{"compound": "bilayer of α-In2Se3 (fourfold side up) on α-In2Se3 (fourfold side down) in AbBcA AbCcA stacking", "system": "site order: bottom to top, uppercase = anion", "method": "optB86b-vdW", "remark": "not checked against measurements; sensitive to the choice of valence shells", "energy relative to AbBcA BcAaB stacking [meV per unit cell]": 120.31, "interlayer distance between facing atomic planes [Å]": 3.772}
{"compound": "substitutionally doped 2H-MoSe2 (P63/mmc, Ta on Mo, site fraction 12.5%, N_Ta = 2.0×10²¹ cm⁻³)", "system": "bulk layered crystal, periodic array of neutral dopants, at the undoped r2SCAN+rVV10 lattice, site symmetry -6m2", "method": "r2SCAN+rVV10", "remark": "not checked against measurements", "mean bond distance between the tantalum atom and its first neighbours [Å]": 2.554, "displacement Δr of Ta relative to the host lattice site [Å]": 0.00, "mean bond distance between the atom to be replaced and its first neighbours in the perfect host crystal [Å]": 2.530}
{"compound": "amorphous SiO2", "system": "reaction Si-O + H2O → Si-OH + H-O of one molecule with one Si-O bond, mean over 3 typical bonds", "method": "rev-vdW-DF2 on r2SCAN+rVV10 geometries", "remark": "barely checked against measurements; a learned potential made the glass; probably about 0.2 eV too low, to judge by coupled cluster on molecules", "transition-state energy relative to the gas-phase molecule and pristine glass [eV]": 1.22, "transition-state energy above the molecule's lowest state beside the bond [eV]": 1.56}
{"compound": "the gas-phase ion-pair formation e⁻ + MgClI → MgCl⁺ + I⁻ + e⁻", "method": "CCSD(T)//ωB97X-D3(BJ)", "remark": "not checked against measurements", "thermochemical reaction threshold ΔE(0 K) [eV]": 8.13}
{"compound": "free pair of neutral rubidium and platinum atoms", "system": "lowest state found, a positive value means Pt is the positive end of the dipole", "method": "scalar-relativistic r2SCAN", "dipole moment at R = 0.8 Å [D]": -2.84, "dipole moment at R = 0.9 Å [D]": -2.32, "dipole moment at R = 1 Å [D]": -2.42, "dipole moment at R = 1.1 Å [D]": -2.61, "dipole moment at R = 1.2 Å [D]": -2.86, "dipole moment at R = 1.3 Å [D]": -3.19}
{"compound": "model native oxide of Cu: Cu2O(100), bridging OH coverage 5.6 per nm²", "system": "MoF6 adsorbed, 1.43 nm² surface unit cell", "method": "transition-state theory on r2SCAN+rVV10", "remark": "not checked against measurements; a structure isn't fully relaxed; an electron probably moves on adsorption; the adsorbed molecule is an ion", "activation energy of non-dissociative desorption at 250 °C (Arrhenius) [eV]": 1.83, "log10 A (s⁻¹), molecular desorption, 250 °C": 14.9, "log10(k_des/s⁻¹) for molecular desorption at 150 °C": -7.0, "log10(k_des/s⁻¹) for molecular desorption at 250 °C": -2.8, "log10(k_des/s⁻¹) for molecular desorption at 350 °C": 0.1, "log10(k_des/s⁻¹) for molecular desorption at 450 °C": 2.1}
{"compound": "nickel (111) surface with adsorbed NH2", "system": "0.85 nm² surface supercell", "method": "rev-vdW-DF2", "remark": "not checked against measurements; at best metastable in rev-vdW-DF2", "average formation energy per adsorbate with respect to NH3 and H2 gases, 14.2 adsorbates/nm² [eV]": 0.32}
{"compound": "B2 NiAl", "space_group": "Pm-3m", "method": "r2SCAN + Boltzmann transport with electron-phonon scattering", "remark": "this method missed its lab check", "electron-phonon resistivity ρe-ph at T = 295 K [micro-ohm cm]": 5.29, "λ_mfp at 295 K, from ρλ/ρe-ph [nm]": 13.8}
{"compound": "gas-phase dissociative ionization e⁻ + InCl2(NMe3) → InCl2 + NMe3⁺ + 2 e⁻", "method": "ωB97M-V//ωB97X-D3(BJ)", "remark": "not checked against measurements", "thermochemical reaction threshold ΔE(0 K) [eV]": 8.88}
{"compound": "the gas-phase dissociation CFBr3 → CFBr2 + Br", "method": "PBE0-D3(BJ)//ωB97X-D3(BJ)", "remark": "not checked against measurements", "bond dissociation energy at 0 K [eV]": 2.43}
{"compound": "TiC", "space_group": "Fm-3m", "system": "Co migration by the vacancy mechanism, on C's site, paired with a vacancy of C", "method": "PBEsol on r2SCAN geometries", "remark": "not checked against measurements; a lower path may be missing; activation energies built on it missed their lab check", "activation energy for migration in three dimensions [eV]": 2.27, "highest saddle-point energy for solute jumps, relative to the most stable solute–vacancy pair [eV]": 0.58}
{"compound": "lone cobalt adatom on a pseudomorphic Cu monolayer film on Ru(0001)", "method": "transition-state theory on PBEsol with r2SCAN+rVV10's prefactor", "remark": "not checked against measurements; the added element's arrangement is assumed; the prefactor is assumed, and may be tenfold off", "site-exchange rate per path with a top-layer atom, 25 °C [s⁻¹]": 8.6e+10}